First-principles data

Ba2SrWO6 in C2/m, F-for-O substitution, site 4i at 0.28 0 0.21 by r²SCAN with HSE06 band edges (remark: further charges may be stable) → zero-phonon line for hole capture in charge state 0 3.75 eV, Franck–Condon shift for hole capture at charge 0 0.95 eV, avg. phonon energy (h⁺ capture at q = 0) 81 meV, lower-bound estimate of the Huang–Rhys parameter S for hole trapping in charge state 0 11.8, classical barrier height E_b for nonradiative h⁺ capture at q = 0 2.07 eV, PL peak position for radiative hole capture by the 0 charge state 2.80 eV
Sr3O(CO4) in I4/mcm, Na-for-Sr substitution, site 8h at 0.18 0.68 0 by r²SCAN with HSE06 band edges (remark: further charges may be stable) → (+/-) defect level above the top of the valence band 0.97 eV, (+/-) defect level below the bottom of the conduction band 5.61 eV